{"compound": "NaCl-type cesium iodide", "method": "r2SCAN+rVV10", "formation energy [eV per atom]": -1.8, "experiment": "CsI (Pm-3m): formation enthalpy -337 kJ/mol (298 K)"}
{"compound": "Si: silicon with 1 As and 2 C added, and 2 Si removed, structure 826125", "method": "Our DFT code (PBEsol)", "energy from the start [eV]": -1.50}
{"compound": "tetragonal BaMg2Si2 (112) surface", "space_group": "I4/mmm, no. 139", "method": "r2SCAN", "work function [eV]": 3.6}
{"compound": "Si(BO3)Cl", "space_group": "Cc", "method": "G0W0 from r2SCAN", "theoretical band gap by G0W0 [eV]": 9.88}
{"compound": "2H-GaN with a thickness of 20 µm and a doping density of 2.8 × 10¹⁶ cm⁻³", "method": "VASP (PBE)", "breakdown voltage [V]": 450, "log10 of the tunnelling current at breakdown [A/cm²]": -0.866, "electrons' drift velocity at breakdown [10⁷ cm/s]": 1.03}
{"compound": "orthorhombic cobalt sulfarsenide (CoAsS)", "space_group": "Pmn21, no. 31", "method": "r2SCAN+rVV10", "density [g/cm³]": 6.31, "energy above competing phases [meV/atom]": -80, "cohesive energy [eV/atom]": 4.23, "experiment": "CoAsS (cobaltite, Pca21): density 6.33 g/cm³ (natural mineral)"}
{"compound": "monoclinic KAlGe2O6", "space_group": "C2/c, no. 15", "method": "a learned potential, which relaxed it where DFT didn't", "volume, as a learned potential alone relaxes it [Å³ per atom]": 11.61, "formation energy, as a learned potential alone relaxes it [eV per atom]": -2.390, "energy above rivals, as a learned potential alone relaxes it [meV per atom]": 48}
{"compound": "trigonal SrBNCl2", "space_group": "P3m1, no. 156", "method": "r2SCAN+rVV10", "formation energy [eV per atom]": -2.3}
{"compound": "fourfold vacancy in HfO2 at Δμ(O) = −1.9 eV", "method": "VASP (PBEsol, Makov-Payne)", "remark": "Fermi level 2 eV below the conduction edge", "formation energy [eV]": 3.65}
{"compound": "cubic BaPtP", "space_group": "P213, no. 198", "system": "face: (1 1 0)", "method": "r2SCAN", "surface energy of the lowest termination of (110) [J/m²]": 0.70, "work function of the lowest termination of (110) [eV]": 1.85}
{"compound": "AuCu3-type lanthanum tristannide (110) surface", "method": "PBE", "surface energy [J/m²]": 0.6}
{"compound": "monoclinic Ba3Cd2Zn4O9", "space_group": "C2/m, no. 12", "method": "LDA", "density [g/cm³]": 7.11}